Simulation summary

Crystal; System; Theory; Remark; Mean energy of the second-lowest majority-spin Ce f level in the conduction band (above the valence band edge) [eV]; Bottom of the second-lowest majority-spin Ce f level in the conduction band (above the valence band edge) [eV]; Top of the second-lowest majority-spin Ce f level in the conduction band (above the valence band edge) [eV]; Filling of the second-lowest majority-spin Ce f level in the conduction band [%]; Share on Ce of the second-lowest majority-spin Ce f level in the conduction band [%]
rhombohedral InGaZnO4 (R3m) with Ce substituting for 25% of the In (3.1×10²¹ dopants per cm³); host crystal with unmixed Ga and Zn layers at its undoped r2SCAN lattice constants, regularly spaced neutral dopants, without spin-orbit effects; TASK on r²SCAN geometries; "not checked against measurements; dopant states pin the Fermi level, so the carrier count is an estimate"; 4.62; 4.55; 4.64; 0.0; 92